Simulation summary

We ran LAK + Landauer transport on C in the asymmetric 52.2° Σ75 GB with boundary planes (3 -4 0) and (2 -11 10) in CsCl-structure RuAl (lowest arrangement found, 3.0 solute atoms per nm²) (remark: the same calculation in r2SCAN missed its lab check on pure metals' clean boundaries; the solute changed the boundary's structure) and found that its specific resistance added to the clean boundary's is 0.63 fΩ m², its specific resistance is 2.05 fΩ m², its mean electron reflection probability (incident from the (3 -4 0) grain) is 73.4 %, its mean electron reflection probability (incident from the (2 -11 10) grain) is 73.6 % and its Landauer conductance per area is 0.3592 ×10¹⁵ S/m².